With HSE06@PBE, we obtain for tetragonal Li2CN2 (I4/mmm) a calculated bandgap energy of 4.83 eV.

Calculations on pyrochlore Bi2Sn2O7 (Fd-3m) with LDA yield a calculated bandgap energy of 2.73 eV. Measurements on Bi2Sn2O7 (phase not stated) find an optical gap of 2.75 eV (Tauc plot, hydrothermal powder, UV-vis diffuse reflectance).

With vdW-DF-cx, we obtain for tetragonal GaRu2V (P4_2/mmc) a calculated bandgap energy of 0.00 eV.

With LDA, we obtain for rock-salt YN (Fm-3m) (-1.5% biaxial strain in the (111) plane) a calculated bandgap energy of 0.00 eV. Experiment gives unstrained YN (Fm-3m) a band gap of 1.5 eV.